First-principles data

compound; system; method; remark; result
SiH₃N(CH₃)₂ adsorbate on the Ni/Si-terminated NiSi(111) surface carrying 1.9 C2H5C5H4 per nm²; 1.54 nm² cell; rev-vdW-DF2; -; "nearest surface Si distance from adsorbate N 2.06 Å; longest C-N bond length in the adsorbate 1.50 Å; r(N–Si) within the adsorbate 1.84 Å; longest Si-H bond length in the adsorbate 1.50 Å"
SiH3(NMe2) adsorbed on bare β-Si3N4(10-10); coverage 0.76 per nm², intact; r2SCAN+rVV10; at best metastable, as a reacted form is lower in r2SCAN+rVV10; "minimum N-Si distance between adsorbate N and surface Si 1.87 Å; largest-magnitude change in Si-N bond length on adsorption (signed) 0.140 Å; largest-magnitude change in C-N bond length on adsorption (signed) 0.050 Å; largest-magnitude change in Si-H bond length on adsorption (signed) -0.012 Å"